DFT results

Au2C2Mg (P-3m1) was studied in revPBE, where its formation energy from the elements equals 1.2 eV per atom.

Within GGA-PBEsol, In2AlAsSb2 (P3m1) is found to have a formation energy from the elements of -0.1 eV per atom.

ordered Si0.5Sn0.5 (Pm-3m) was studied in GGA-PBE, where its formation energy from the elements equals 0.5 eV per atom.

Within revPBE+D3(BJ), AlInS3 (Cm) (remark: doubtful: it includes the strain energy of another functional's geometry) is found to have a formation energy from the elements of -0.9 eV per atom.

Within GGA-PBE, O6Si2Ti (C222) (P2 ordering, 33% unlike pairs) is found to have a formation energy from the elements of -2.8 eV per atom.

Within SevenNet-0+D3(BJ) (machine-learned potential), Al2AsP (P-4m2) is found to have a formation energy from the elements of -0.5 eV per atom.

CoB (Pnma) was studied in GGA-PBEsol, where its formation energy from the elements equals -0.5 eV per atom.

As2In4PSb (R3m) was studied in GGA-PBE (remark: doubtful: it includes the strain energy of another functional's geometry), where its formation energy from the elements equals -0.2 eV per atom.